DFT results

Task: estimate the r²SCAN with a full core hole result for an O atom (neighbours Ga at 1.83 Å (which has 4 O), Ga at 1.92 Å (5 O), Zn at 1.93 Å (5 O)) in amorphous Ga-Zn mixed oxide with a molar Ga-to-Zn ratio of 1:1 (defect-free, quenched sample 1, 1 eV broadening, energy scale calibrated to ZnO's measured peak) (remark: not checked against measurements; a learned potential made the glass).
Answer: peak cross-section of the O K-edge absorption (1st of 3 peaks) 1.14 Mb, peak cross-section of the O K-edge absorption (2nd of 3 peaks) 0.66 Mb and peak cross-section of the O K-edge absorption (3rd of 3 peaks) 0.47 Mb

Task: estimate the DFT-HSE06 result for a Ga atom (bonded to 3 O at 1.86 to 1.92 Å and 1 N at 1.87 Å; bonded to the added N; 0.6 Å into the amorphous InGaZn4O7 from the interface) at an O vacancy with added N (charge -1; 0.9 Å into the amorphous InGaZn4O7 from the interface) in a stack of amorphous HfO2/amorphous InGaZn4O7 heterostructure (remark: one small model of the interface).
Answer: intrinsic-atomic-orbital (IAO) charge of Ga (ground state) 0.83 e